imidazole adsorbed on W(110), with half a layer of O in threefold hollows (2×1), coverage 0.88 per nm², intact; vdW-DF2 (remark: at best metastable, as a reacted form is lower in r2SCAN+rVV10); shortest N_ads–W_surf bond distance 2.35 Å